compound	symmetry	method	result
cubic ScZrNiZn	F-43m	r2SCAN meta-GGA	ħω_p 3.47 eV; rms band velocity at the Fermi level 3.06 ×10⁵ m/s; ρ_0λ product 13.3 ×10⁻¹⁶ Ω m²
rhombohedral Ba2Au6AlBi	R-3m	r2SCAN meta-GGA	ħω_p 3.13 eV; rms band velocity at the Fermi level 5.25 ×10⁵ m/s; ρ_0λ product 28.6 ×10⁻¹⁶ Ω m²; min. plasma freq. 2.91 eV; ħω_p (max) 3.24 eV; figure of merit ρλ along the optimal transport axis 25.9 ×10⁻¹⁶ Ω m²
rhombohedral Ti3RuTe6	R-3	r2SCAN meta-GGA	ħω_p 1.36 eV; rms band velocity at the Fermi level 2.14 ×10⁵ m/s; ρ_0λ product 64.1 ×10⁻¹⁶ Ω m²; min. plasma freq. 1.31 eV; ħω_p (max) 1.44 eV; figure of merit ρλ along the optimal transport axis 63.4 ×10⁻¹⁶ Ω m²
Sr2Ir3AuGa4	P-4m2	r2SCAN meta-GGA	ħω_p 3.86 eV; rms band velocity at the Fermi level 5.01 ×10⁵ m/s; ρ_0λ product 17.1 ×10⁻¹⁶ Ω m²; min. plasma freq. 3.30 eV; ħω_p (max) 4.11 eV; figure of merit ρλ along the optimal transport axis 14.6 ×10⁻¹⁶ Ω m²
Zr4In2CO	P-3m1	r2SCAN meta-GGA	ħω_p 2.89 eV; rms band velocity at the Fermi level 3.40 ×10⁵ m/s; ρ_0λ product 22.7 ×10⁻¹⁶ Ω m²; min. plasma freq. 2.02 eV; ħω_p (max) 3.24 eV; figure of merit ρλ along the optimal transport axis 18.1 ×10⁻¹⁶ Ω m²
HfFe4Sn	F-43m	r2SCAN meta-GGA	ħω_p 2.47 eV; rms band velocity at the Fermi level 1.71 ×10⁵ m/s; ρ_0λ product 16.4 ×10⁻¹⁶ Ω m²; spin polarisation of the current 25 %
cubic NiPt2Se4	Fd-3m	r2SCAN meta-GGA	ħω_p 1.44 eV; rms band velocity at the Fermi level 2.48 ×10⁵ m/s; ρ_0λ product 66.3 ×10⁻¹⁶ Ω m²
tetragonal Y2Pt3Al4Ge	P-4m2	r2SCAN meta-GGA	ħω_p 4.72 eV; rms band velocity at the Fermi level 5.67 ×10⁵ m/s; ρ_0λ product 13.8 ×10⁻¹⁶ Ω m²; min. plasma freq. 2.67 eV; ħω_p (max) 5.46 eV; figure of merit ρλ along the optimal transport axis 10.5 ×10⁻¹⁶ Ω m²